Computed values

Cu2CdMnCl6 in R3 by DFT (PBEsol) (remark: doubtful) => directionally averaged hole effective mass (harmonic mean) 1.615 m0
Zr2S3Se, atomically thin sheet by r2SCAN meta-GGA => directionally averaged hole effective mass (harmonic mean) 0.253 m0
Al4TeSeS2 in P3m1, +2% uniaxial deformation along [11-20] by PBE+D3(BJ) (remark: doubtful: the gap is so narrow that the bands may be inverted) => directionally averaged hole effective mass (harmonic mean) 0.304 m0
KLiNb2O6 in R3 by DFT (PBEsol) (remark: doubtful) => directionally averaged hole effective mass (harmonic mean) 2.425 m0